Calculated properties

At the PBE0-D3(BJ)/SMD//B3LYP-D4 level, Ge–Si bond cleavage in GeH2(SiH3)-SiH3 (a cluster model of SiGe) by F⁻ in aqueous solution (1 further explicit water, etchant at 1 mol/L, direct path with no adduct) (remark: this method missed its lab check; with so few waters the separated reactants lie too high, so the etchant seems too reactive) shows a relative Gibbs energy of the pre-reactive complex (25 °C, separated reactants as zero) of 29.1 kJ mol⁻¹, a Gibbs energy of the first transition state relative to the separated reactants (Ge-F forms, Ge-O forms and Ge-Si breaks, 25 °C) of 133.0 kJ/mol, a G(intermediate) − G(separated reactants) at 25 °C (bond broken, new group on the center) of 130.2 kJ mol⁻¹, a Gibbs free energy change from the isolated reactants to the second transition state (hydrogen transfer) at 25 °C of 137.2 kJ mol⁻¹ and a ΔG(separated reactants → product complex) at 25 °C of 53.0 kJ mol⁻¹.
According to r2SCAN+rVV10, bare Pd(100) following chlorine adsorption, 0.8 × 10¹⁴ cm⁻² Cl added (1.21 nm² cell) (remark: its electronic state is in doubt; r2SCAN+rVV10's magnetism here may be an artefact) has a number of severed backbonds in the slab cell of 0.
According to r2SCAN, a Si vacancy near the 4H-SiC/nitrided SiO2 interface, polar faces (5.8 Å into the 4H-SiC from interface 1, the Si face, (0001), of 4H-SiC against nitrided SiO2, at a site bonded to 4 C) (remark: one site in one model; one charge is only metastable; the same calculation in HSE06 missed its lab check) has a -2/-3 trap level above the valence band edge of 4H-SiC of 2.73 eV.
According to r2SCAN, P42/nmc tetragonal HfO2, Y on 6.25% of cation sites, compensating O vacancies on 1.56% of O sites (clamped to the polar phase's (111) plane at -2% biaxial strain, in its own lowest orientation, one quasi-random Hf30Y2O63 cell) (remark: the same calculation in r2SCAN+rVV10 missed its lab check; the tetragonal cell is distorted, and is tetragonal only on average) has a relative energy with respect to the ferroelectric Pca2_1 film of 18.3 meV per formula unit.
At the LAK on r2SCAN geometries level, an O atom (bonded to 1 In, 1 Ga and 2 Zn at 1.79 to 2.39 Å) in amorphous oxide with a metal composition of In:Ga:Zn = 1:1:2 (defect-free, quenched sample 7) (remark: such values missed their lab check; a learned potential made the glass) shows a ¹⁷O quadrupole coupling constant (C_Q) of 2.91 MHz.
At the r2SCAN on HSE06 geometries level, an Ag_Hf center in monoclinic HfO2 (charge +2, spin 1/2, about C1 symmetry, nucleus: Hf with 7 O at 2.02 to 2.24 Å, 2.15 Å from the atom with the most spin) shows an integrated spin magnetization in the atom's Voronoi volume of -0.011 electrons.
At the HSE06 level, the B_Si–Ga_Si pair in 4H-SiC (No. 186) (in its lowest form at each charge) (remark: the pair may not be bound; not checked against measurements) shows a shift of the defect formation energy on -1.5% hydrostatic volume change, q = -2, Fermi level pinned at the valence band maximum of -34 meV, a shift of the defect formation energy on +1.5% hydrostatic volume change, q = -2, Fermi level pinned at the valence band maximum of 29 meV, a formation energy at -2% (001) biaxial strain relative to the unstrained crystal, charge state -2, Fermi level at the valence band maximum of -260 meV, a formation energy at +2% (001) biaxial strain relative to the unstrained crystal, charge state -2, Fermi level at the valence band maximum of -133 meV, a strain-induced shift in formation energy for the lowest-energy defect orientation, uniaxial stress along [100], -1% strain, q = -2, EF = E_VBM of -159 meV and a strain-induced shift in formation energy for the lowest-energy defect orientation, uniaxial stress along [100], +1% strain, q = -2, EF = E_VBM of -66 meV.
According to LAK on r2SCAN geometries, an O atom (bonded to 2 Ga and 1 Zn; 3.47 Å from the defect) at interstitial H (charge +1; as a hydroxyl; nearest metals Ga at 2.4 Å, Zn at 2.6 Å, Ga at 2.7 Å, Zn at 2.9 Å and Ga at 3.1 Å) in non-crystalline Ga-Zn oxide of metal composition Ga:Zn = 1:1 (remark: such values missed their lab check; a learned potential made the glass) has a ¹⁷O quadrupole coupling constant (C_Q) of 4.23 MHz.
At the HSE06 level, interstitial H near the interface of Al2O3 on In0.5Ga0.5As(110) (0.1 Å into the amorphous Al2O3 from interface 2, the lower (110) face of In0.5Ga0.5As against Al2O3, bonded to 1 As at charge +1, bonded to 1 As at charge -1) (remark: one site in one model; not converged with the cell's size; this method missed its lab check) shows a thermodynamic charge-state transition energy (+1/-1) from the valence band top of In0.5Ga0.5As of 0.38 eV, an E_CBM(In0.5Ga0.5As) − ε(+1/-1) of 0.14 eV, a trap energy ET − EV for the +1/-1 transition, with respect to the a-Al2O3 valence band of 3.66 eV and a trap depth below the conduction band of amorphous Al2O3, +1/-1 transition of 1.78 eV.
At the ωB97M-V/SMD//B3LYP-D4 level, the aqueous cleavage of the Si-O bond of Si(OH)2-O in the ring Si(OH)2O(SiH2O)4 (a cluster model of SiO2) by H2PO4⁻ (3 further explicit waters, etchant at 1 mol/L, associative path) (remark: this method missed its lab check) shows an overall free-energy barrier ΔG‡ (25 °C, largest climb from the reactants or any earlier minimum) of 49.8 kJ mol⁻¹, a log10(k_Eyring/s⁻¹) per bond at 25 °C with 1 mol/L etchant of 4.1 and an Eyring log(k2/M⁻¹ s⁻¹) per bond at 25 °C and infinite dilution of 4.1.
At the HSE06 level, Li on Zn's site next to Mg on Zn's site in wurtzite ZnO (P63mc) (charge 0, spin 1/2, about Cs symmetry, nucleus: O with 1 Li at 1.89 Å, 1 Mg at 1.93 Å and 2 Zn at 1.94 Å, 3.36 Å from the atom with the most spin) shows a principal component of A(¹⁷O) with the smallest absolute value of 1.20 MHz, a principal component of A(¹⁷O) with the second-largest magnitude of 1.25 MHz, a ¹⁷O principal hyperfine coupling constant (largest in magnitude) of -8.66 MHz and a core contribution to the ¹⁷O Fermi contact term of 2.69 MHz.
According to r2SCAN+rVV10, the reaction Si-CH3 + HBr → Si-Br + CH4 of one molecule with one Si-CH3 bond in porous organosilica glass (SiCOH) with Me/Si = 2/3 (simulation cell: Si27C18O45H54) (at one 1.84 Å bond picked for a low transition state, with the attacked Si bonded to 3 O and 1 C, and the leaving C to 3 H and 1 Si at angles of 111°, 111° and 112° to the bond, in the product) (remark: the glass is a bond-switching model) has a Bader charge on the attacked Si atom of 3.15 e and a QTAIM charge of the molecule's Br atom of -0.71 e.
At the ωB97M-V//r2SCAN+rVV10 level, the reaction O-Co(C5H5)* + MeOH → O-Co(OMe)* + CpH (co-reactant's ligand exchange; following O-H* + CoCp2 → O-Co(C5H5)* + CpH; the grafted Co is bonded to one O and one OH of the surface) on hydroxylated α-cristobalite SiO2(101) with 4.9 single silanols per nm² (1.63 nm² cell) (remark: r2SCAN+rVV10 missed its lab check on barriers; a spin crossing wasn't calculated; the reference surface isn't in its lowest form; the reference surface relaxed to a lower form) shows an ETS − E(separated reactants) of 0.25 eV and a barrier for the back reaction of the adsorbed products of 0.64 eV.
At the PBEsol on r2SCAN+rVV10 geometries level, a free-standing β-Ga2O3 (100) slab (C2/m phase) with 6 cation layers (indexed on a 12.2 × 3.0 × 5.8 Å cell, 2×1 cell, bare, doped with 2 Mg for Ga and 1 O vacancy per 35 Å² cell, dopants in the outermost cation layer) (remark: the same calculation in r2SCAN+rVV10 missed its lab check) shows an E_seg relative to the middle of the film (negative means favorable) of -0.273 eV per Mg.
According to PBEsol on r2SCAN geometries, Ru-site Sn in amorphous Ru80P20 (mean over sites) (remark: not checked against measurements; a learned potential made the glass; sites were chosen for an easy hop of the host's atom) has a dopant–vacancy pair binding energy, adjacent Ru vacancy, positive if attractive of 0.58 eV.
At the rev-vdW-DF2 level, the surface reaction Si(CH3)3(OH)_ads → Si(CH3)3_ads + OH_ads over W(110) shows a breaking Si-O bond distance at the TS of 1.85 Å, a rigid-slab imaginary frequency at the first-order saddle point, given as a positive number of 126 cm-1, a net charge on the adsorbate at the saddle point (Bader partitioning) of -0.23 e and a ΔZPE‡ (forward) of -0.03 eV.
At the CCSD(T) with measured sublimation enthalpies level, the reaction Pt(MeCp)(CH3)3(g) + 9 N2H4(g) → Pt(s) + 9 HCN(g) + 8 H2(g) + 9 NH3(g) shows a change in enthalpy on reaction, ΔH, at 298 K of -3.10 eV.
At the LAK on r2SCAN geometries level, InGaZnO4 (R3m) containing 1.4×10²¹ cm⁻³ of Re_Zn defects (11.1% of Zn sites) (crystal with Ga and Zn in separate layers, periodic array of neutral dopants, at the undoped r2SCAN lattice, site symmetry 1, no spin-orbit coupling) (remark: not checked against measurements; another form is close in energy, and other methods may prefer it) shows a computed mean energy of the third-lowest majority-spin Re d level in the gap (above the valence band edge) of 2.01 eV, a computed bottom of the third-lowest majority-spin Re d level in the gap (above the valence band edge) of 1.66 eV, a computed top of the third-lowest majority-spin Re d level in the gap (above the valence band edge) of 2.40 eV, a filling of the third-lowest majority-spin Re d level in the gap of 100 % and a share on Re of the third-lowest majority-spin Re d level in the gap of 60 %.
According to HSE06, the Zn_Si–Ni_i pair in Si (charge 0, spin 1, about C3v symmetry, nucleus: Si with 4 Si at 2.36 to 2.37 Å, 2.97 Å from the atom with the most spin, mean of 3 alike) (remark: the ground state is unsure; the isotropic part lacks core polarization) has a ²⁹Si HFC Axx (principal value of smallest magnitude) of -8.96 MHz, a median-magnitude eigenvalue of A(²⁹Si) of -9.97 MHz and a ²⁹Si A-tensor eigenvalue of greatest magnitude of -12.5 MHz.
At the r2SCAN level, the Zn_In–v_In pair in bixbyite In2O3 (No. 206) (in its lowest form at each charge) (remark: the supercell may bias an open shell's anisotropy; not checked against measurements) shows a minimum principal component of the elastic dipole tensor, charge state -1, Fermi level at the valence band maximum (positive for expansion) of -8.5 eV, an intermediate principal value of the elastic dipole tensor (positive = expansive) for charge state -1, Fermi level at the VBM of -1.0 eV and a highest principal component of the elastic dipole tensor, P_max (charge state -1, Fermi level at the valence band maximum, positive for expansion of the host) of 1.2 eV.
At the HSE06 (partly with r2SCAN force constants) + T-matrix and Boltzmann transport level, a Zr_Al center in corundum (Al2O3) (neutral, 1 unpaired electron, 1e20 defects/cm³, averaged over directions) (remark: the same calculation in r2SCAN missed its lab check; leaves out scattering by the defect's spin or reorientation) shows a phonon thermal conductivity at 300 K with mean free paths limited to 20 nm by boundary scattering of 10.3 W/(m·K), a phonon thermal conductivity at 300 K with mean free paths limited to 100 nm by boundary scattering of 15.4 W/(m·K) and a phonon thermal conductivity at 300 K with mean free paths limited to 1000 nm by boundary scattering of 21.8 W/(m·K).
According to HSE06-D3(BJ)//r2SCAN+rVV10, the reaction O-AlEt2* + H2O → O-AlEt(OH)* + C2H6 (co-reactant's ligand exchange; following O-H* + AlEt3 → O-AlEt2* + C2H6; the grafted Al is bonded to one O and one OH of the surface) on amorphous Ta2O5 with a surface OH concentration of 4.7 per nm² (1.27 nm² cell) (remark: not checked against measurements; one patch of a glass that a learned potential made) has a reactant adsorption energy (negative if bound) of -0.82 eV, an E_rxn (separated products vs. separated reactants) of -1.34 eV, an E_rxn with the gaseous product still adsorbed, relative to the separated reactants of -1.75 eV and a desorption energy of the gas-phase product of 0.42 eV.
At the RPBE on rescaled r2SCAN geometries level, a freestanding (11-20) thin film (t = 0.65 nm) of MoP (No. 187) (4 atomic layers, with 5.6 N atoms/nm² adsorbed in an ordered layer on the top face, 300 K, current along [1-100]) (remark: not checked against measurements; functionals differ widely on its moments) shows a ballistic conductance per unit width for a Fermi level shift of -0.2 eV of 3.27 G₀/nm, a ballistic conductance per unit width for a Fermi level shift of -0.1 eV of 3.29 G₀/nm, a ballistic conductance per unit width for a Fermi level shift of +0.1 eV of 3.15 G₀/nm and a ballistic conductance per unit width for a Fermi level shift of +0.2 eV of 3.62 G₀/nm.
At the r2SCAN level, HfB2 (No. 191) (AlB2-type structure) shows a net Bader charge of Hf on the site with 12 B nearest neighbors of 1.64 e and a net Bader atomic charge of B, site with 3 B nearest neighbors of -0.82 e.
At the PBEsol on r2SCAN geometries level, Ir diffusion via vacancies in TiSi2 (No. 63) (on Ti's site, paired with a vacancy of Ti, axes a < c < b, rich limits set by the pure elements or spontaneous vacancies, ignoring other compounds) (remark: the same calculation in r2SCAN missed its lab check; diffusion in real samples may be far faster) shows a diffusion activation energy at the equilibrium vacancy concentration under Ti-rich conditions of 6.94 eV and a diffusion activation energy at the equilibrium vacancy concentration under Si-rich conditions of 4.92 eV.
According to rev-vdW-DF2, CH3CH2I* on CO-precovered Rh(111), 9.9 CO nm⁻² (1.01 nm² cell) has a shortest I–Rh bond length between adsorbate and surface of 2.72 Å, a maximum C-H bond length within the adsorbate of 1.10 Å, a C–C bond length in the adsorbate of 1.50 Å and a d(C–I) in the adsorbate of 2.25 Å.
According to r2SCAN on r2SCAN+rVV10 geometries, a Pbcn Hf0.5Zr0.5O2 (101) slab in vacuum (8 cation layers) (indexed on a 4.9 × 5.7 × 5.2 Å cell, Hf and Zr in alternate planes, with 2 H2O taken up on each face per 41 Å² cell) (remark: not checked against measurements) has an energy of the parent bulk crystal relative to the bulk monoclinic (P21/c) phase of 107.4 meV per cation.
According to r2SCAN with half a core hole, an O atom (neighbours Ga at 1.82 Å (which has 4 O), Zn at 1.94 Å (4 O), Zn at 1.96 Å (4 O)) in amorphous Ga-Zn oxide (Ga:Zn = 1:5) (defect-free, quenched sample 7, 1 eV broadening, energy scale calibrated to ZnO's measured peak) (remark: not checked against measurements; a learned potential made the glass) has an O K-edge σ_abs at peak 1 of 3 of 0.80 Mb, an O K-edge absorption cross section at the 2nd of 3 peaks of 1.25 Mb and a σ_abs at the 3rd of 3 O K-edge peaks of 0.45 Mb.
At the LDA level, perovskite SrZrO3 containing 1 Sr vacancy and 2 interstitial H per 8 formula units (lowest arrangement found, stress-free, space group Pm, pseudocubic axes a ≤ b ≤ c, single domain at 0 K and fixed strain) (remark: not checked against measurements; the cell is polar, so this may be a frozen ferroelectric's response) shows a b-axis relative permittivity between −1 and +1 MV/cm of 32.4, an induced dipole moment per unit volume along b in a 1 MV/cm field of 2.78 μC/cm2 and an ESD at 1 MV/cm along b of 1.38 J/cm³.
According to r2SCAN ΔSCF, the Li_Be–H_i pair in wurtzite BeO (charge 0, atom: Li with 1 H at 1.68 Å, 4 O at 1.73 to 1.87 Å and 3 Be at 2.16 to 2.19 Å, part of the defect) (remark: such values missed their lab check, which had only other elements) has a Li 1s core-level shift with respect to Li_Be in the -1 charge state of 1.29 eV, an initial-state Li 1s binding-energy shift with respect to the Li_Be defect with charge -1 of 1.51 eV and a final-state contribution to the Li 1s core-level shift relative to Li on the Be site in charge state -1 of -0.22 eV.
At the r2SCAN+rVV10 level, antipolar orthorhombic (Pbca) Hf0.5Zr0.5O2 with Gd on 12.5% of the cation sites and compensating vacancies on 3.12% of the O sites (clamped to the polar phase's (111) plane at +2% biaxial strain, in its own lowest orientation, one quasi-random Hf14Zr14Gd4O62 cell) shows an effective coordination of O atoms of 3.3 and a mean bond length of oxygen atoms of 2.157 Å.
According to binary-encounter-Bethe (BEB) theory on G0W0 levels//ωB97X-D3(BJ), gaseous EtC≡CEt (name: 3-hexyne) (remark: this method missed its lab check) has a peak electron-impact TICS of 16.1 Å².